Calculated properties

Formula; Symmetry; System; Method; Remark; Result
hcp Ta; #194; -; PBEsol; doubtful; mean Fermi velocity 4.680 10⁵ m/s
SiSn; P-3m1; -; PBE; -; volume 28 Å³/atom
CdHfSb₂; #156; -; MACE-MPA-0 (machine-learned potential); -; volume 31 Å³/atom
YScTa₂O₈; #3; uniaxial strain ∥ [010]: +1.6%; PBEsol; -; calculated band gap 4.1 eV
CsInO₂; #194; at p = 16 GPa; LDA; -; calculated smallest direct gap 2.876 eV
MgCuPCl; #25; -; PBE; -; "density of states within about 0.2 eV of the Fermi level 0.258 states/eV per atom; mean Fermi velocity 4.657 10⁵ m/s"
WVO₄; #119; -; optB88-vdW; doubtful: it includes the strain energy of another functional's geometry; formation energy -2.4 eV/atom
LuVIn; #42; (010)-plane biaxial strain: +1.5%; r2SCAN; -; "density of states within about 0.4 eV of the Fermi level 0.510 states/eV per atom; largest spin moment on one atom 2.629 μB"